Calculated properties

fluorite-type purple plague, -1% biaxial strain in the (001) plane | PBEsol | density 7.755 g/cm³ | mean distance to the nearest neighbour 2.594 Å | shortest distance from Al to its first shell of neighbours 2.594 Å | longest distance from Al to its first shell of neighbours 2.594 Å | strain normal to the (001) plane 1.372 %; vs measured: unstrained AuAl2 (C1, Fm-3m): density 7.5 g/cm³